Calculations on a neutral Pd monovacancy in ZrRhPdAu (Pmmm) (32-atom cell) with HSE06 hybrid DFT (remark: doubtful: the average over energy may be far from the value at the Fermi level itself, and can even change the other way) yield a density of states within about 0.4 eV of the Fermi level of 0.285 states/eV per atom.

With DFT (PBEsol), we obtain for Ta3NbNi4Pt4 (Pmm2) a formation energy of -0.53 eV/atom.